Calculated properties

Q: What does r2SCAN meta-GGA give for As on O's site in monoclinic ZrO2 in P21/c (in its lowest form at each charge) (remark: not checked against measurements)?
A: The relaxation volume (charge +1, Fermi level at the valence band top) is 15.9 Å³, the relaxation volume (charge +1, Fermi level at the conduction band bottom) is 16.0 Å³, the slope of the formation energy with tensile biaxial strain in the (001) plane (charge +1, Fermi level at the valence band top) is -218 meV/% and the slope of the formation energy with tensile strain under uniaxial stress along [100] (charge +1, Fermi level at the valence band top) is -145 meV/%.

Task: estimate the r2SCAN+rVV10 result for the reaction [C4H9S]* + Ru(chd)(CO)3 → [C4H9S]Ru(chd)(CO)2* + CO (Ru(chd)(CO)3 = tricarbonyl(1,3-cyclohexadiene)ruthenium) at a full inhibitor layer of butanethiol (bound by BuSH → C4H9S* + ½ H2; 5.6 per nm²) on clean TiN(100) (1.78 nm² cell) (remark: not checked against measurements; from a constrained structure, not a true saddle; its electronic state is in doubt; the reference layer relaxed to a lower form).
Answer: activation barrier (from the adsorbed state) 5.61 eV

Q: What does ωB97M-V/C-PCM//B3LYP-D4 with no outer waters and a literature proton hydration energy give for H⁺ release from aqueous [Mn(NO3)(H2O)5]⁺ to form dissolved [Mn(NO3)(OH)(H2O)4] (ligand, in any protonation state: nitrate) (remark: the same calculation in ωB97M-V/SMD missed its lab check)?
A: The pKa at 25 °C is 9.3.

Q: What does DFT-LDA give for ZrO2 (polar orthorhombic Pca2₁) doped with Ba on 3.12% of the cation sublattice and charge-balanced by vacancies on 1.56% of O sites ((001) film at -3% biaxial strain, one quasi-random Zr31BaO63 cell) (remark: not checked against measurements)?
A: The lattice constant a is 5.075 Å, the lattice constant b is 4.867 Å and the lattice constant c is 5.169 Å.

Task: estimate the B2GP-PLYP-D3(BJ)//ωB97X-D3(BJ) result for the gas-phase dissociative electron attachment e⁻ + nBuOH → CH3CH2CH2CHOH⁻ + H (parent molecule: 1-butanol) (remark: not checked against measurements).
Answer: thermochemical threshold energy at 0 K 4.12 eV

Task: estimate the DFT (PBEsol) result for HfO2 (polar orthorhombic Pca2₁) doped with Ba on 3.12% of the cation sublattice and charge-balanced by vacancies on 1.56% of O sites ((001) film at +2% biaxial strain, one quasi-random Hf31BaO63 cell) (remark: not checked against measurements).
Answer: mean static permittivity (at fixed strain) 25.6, static permittivity normal to the film (at fixed strain) 25.9, mean optical permittivity 5.09, static permittivity along the long axis a (at fixed strain) 22.2, static permittivity along b (at fixed strain) 28.6 and static permittivity along the polar axis c (at fixed strain) 25.9

Q: What does ωB97M-V//r2SCAN+rVV10 give for SiH2 adsorbate on a fluorinated α-Al2O3(0001) slab, 15.3 bridging F atoms/nm² (coverage 0.73 per nm², reacted: SiH2F (with F from the surface, on Al)) (remark: not checked against measurements; other products may be lower)?
A: The reactive adsorption energy from the gas (negative if exothermic) is -0.33 eV.

Q: What does r2SCAN+rVV10//rev-vdW-DF2 give for dissociation of adsorbed cyclo[C(C(C)(CH2))CCC(CH3)(O)CHCH] into cyclo[C(C(C)(CH))CCC(CH3)(O)CHCH]* and H* on Ru(10-11) (remark: not checked against measurements)?
A: The reaction energy (each species adsorbed separately) is -0.01 eV.